Simulation summary

Calculations on BaErCuSe3 (Cmcm) with r2SCAN yield a hole polaron binding energy (Fröhlich model) of 34 meV and a Fröhlich binding energy for electrons of 33 meV.